{"formula": "a-InGaZnO₄ obtained at a quenching rate of 270 K ps⁻¹", "case": "Zn atom (bonded to 4 O; 3.55 Å from the defect) at an O vacancy holding two H (charge +2; as one H on metal and a hydroxyl; the missing O was bonded to 2 In and 1 Ga; nearest metals Ga at 1.8 Å, In at 2.4 Å, Zn at 2.9 Å, In at 3.0 Å and In at 3.7 Å)", "xc": "HSE06 on r²SCAN geometries", "remark": "such values missed their lab check; a learned potential made the glass", "⁶⁷Zn NMR quadrupolar coupling parameter C_Q [MHz]": 28.9}
{"formula": "amorphous indium-zinc oxide (1:3 In:Zn)", "case": "Zn atom (bonded to 4 O; 2.64 Å from the defect) at interstitial H (charge +1; as a hydroxyl; nearest metals Zn at 2.5 Å, In at 2.6 Å, Zn at 2.6 Å, Zn at 2.6 Å and Zn at 2.6 Å)", "xc": "HSE06 on r²SCAN geometries", "remark": "such values missed their lab check; a learned potential made the glass", "⁶⁷Zn NMR quadrupolar coupling parameter C_Q [MHz]": -18.1}